First-principles data

Calculations on FeCo2O4 (Imma) with HSE06 yield a max abs(m) in Fe atomic spheres of 4.03 μB, a max abs(m) in Co atomic spheres of 2.46 μB and a max abs(m) in O atomic spheres of 0.16 μB.
With r2SCAN, we obtain for IrTiSc (P-62m) an average Bader volume of Sc of 11.2 Å3, an average Bader volume of Ti of 11.2 Å3 and an average Bader volume of Ir of 31.9 Å3.
Calculations on Fe5CaAs3 (P21/m) with r2SCAN yield a shear modulus μ of 56.0 GPa, a tensile modulus of 142 GPa, a Poisson's ratio ν of 0.27, a ρ of 6.62 g cm⁻³, a bulk modulus (K) of 104 GPa and a universal anisotropy of 0.32.
With r2SCAN, we obtain for SnCoY (Pnma) a magnetization M of 0.00 μB per atom.
With r2SCAN, we obtain for Sn2In9Sr3 (Immm) an interband contribution to ε_2 at 0.5 eV of 112, an interband contribution to ε_2 at 0.75 eV of 74, an interband contribution to ε_2 at 1 eV of 41, an interband contribution to ε_2 at 1.25 eV of 33, an interband contribution to ε_2 at 1.5 eV of 28 and an interband contribution to ε_2 at 2 eV of 24.
Calculations on GaZn5 (Amm2) with r2SCAN yield a volume-specific absorption cross-section σ_abs/V of a small sphere in H₂O (400–700 nm) of 4.7 μm²/μm³ and a volume-specific absorption cross-section σ_abs/V of a small sphere in H₂O (700–1350 nm) of 2.3 μm²/μm³.
Calculations on ScCsH2As2O8 (P21/c) with r2SCAN yield a conduction-band effective mass at 4° from the a axis of 0.48 mₑ, a m_e*[010] of 0.57 mₑ and an electron effective mass in a direction tilted 4 degrees from the perpendicular to the ab plane of 0.69 mₑ.
With r2SCAN shifted to the HSE06 gap, we obtain for Na2Li2IrO4 (C2/m) an optical absorption edge at 10 μm⁻¹ (direct transitions only) of 1.61 eV and an ideal PCE at 0.5 μm absorber thickness (direct transitions only) of 23.4 %.
Calculations on RuCuBaO5 (P-1) with r2SCAN yield a m(Cu) of -0.46 μB.
With r2SCAN, we obtain for LaMgPt4 (F-43m) a spectral reflectance R(λ) at 450 nm of 54 %, a spectral reflectance R(λ) at 550 nm of 53 %, a spectral reflectance R(λ) at 633 nm of 53 % and a spectral reflectance R(λ) at 650 nm of 52 %.
With r2SCAN, we obtain for CuPtLa2 (P21/m) a V_zz(Cu) of 4.37 ×10²¹ V/m², an electric field gradient asymmetry η at the copper nucleus of 0.08, an absolute value of eQV_zz/h at the copper nucleus of 23.2 MHz and a highest Cu NQR frequency of 11.6 MHz.
Calculations on MnRb2TeO6 (P-31c) with r2SCAN+U yield an energy above the convex hull of 0.0 meV/atom, a ρ of 4.86 g cm⁻³ and a formation energy E_f calculated with spin–orbit coupling (SOC) of -1.678 eV atom⁻¹.
With r2SCAN, we obtain for Ag5Pd2 (C2/c) an average Bader volume of Pd of 17.0 Å3 and an average Bader volume of Ag of 16.3 Å3.
With r2SCAN, we obtain for Y2Ni15Ru2 (R-3m) a resistivity × MFP, worst axis of 16.7 ×10⁻¹⁶ Ω m² and a spin polarization of the current of 41 %.
With r2SCAN, we obtain for Ca3MnNi8 (R3m) an average Bader charge of Ca of 1.25 e, an average Bader charge of Mn of 0.59 e and an average Bader charge of Ni of -0.54 e.
Calculations on KRhZnH6 (P312) with HSE06 yield a calculated band gap E_g of 3.04 eV.
With r2SCAN+rVV10, we obtain for C8H18N8O4S2 (P21/c) an electron m* (∥ c) of 2.8 mₑ and a m_e*[010] of 6.3 mₑ.
With r2SCAN, we obtain for GaCu4Pd (P-3m1) a nearest-neighbour spacing d(Cu–Cu) of 2.47 Å and a first-neighbor distance r(Pd–Ga) of 2.53 Å.
With r2SCAN, we obtain for Al3LaCaO7 (P21) a bulk/shear modulus ratio of 2.13, a longitudinal sound velocity of 7.02 km/s, a v_t of 3.77 km/s, a Debye velocity of 4.21 km/s, a Debye temperature (Θ_D) of 532 K and a minimal lattice thermal conductivity (k_min) of 1.5 W/(m·K).
Calculations on TmH2Br (R-3m) with r2SCAN+rVV10 yield a cell volume per atom of 14.8 Å³ per atom.
Calculations on Pd4Hf2ScGe4 (Immm) with r2SCAN yield an average Bader charge of Sc of 1.58 e, an average Bader charge of Hf of 1.70 e, an average Bader charge of Pd of -0.74 e and an average Bader charge of Ge of -0.50 e.
With r2SCAN, we obtain for Al2AuPt (P4mm) an average Bader charge of Pt of -2.19 e, an average Bader charge of Au of -1.82 e and an average Bader charge of Al of 2.01 e.
Calculations on NbTiSi2P2 (P4mm) with r2SCAN yield a plasma frequency of 3.63 eV, an rms band velocity at the Fermi level of 5.34 ×10⁵ m/s, a product of resistivity and mean free path of 20.7 ×10⁻¹⁶ Ω m², a smallest intraband plasma frequency of 1.99 eV, a maximum Drude plasma frequency of 4.22 eV and a ρ_0λ along the best axis of 15.6 ×10⁻¹⁶ Ω m².
Calculations on Au2Cs4Cl (Fdd2) with r2SCAN yield a first-neighbor distance r(Cs–Cl) of 3.49 Å and a first-neighbor distance r(Cs–Au) of 3.59 Å.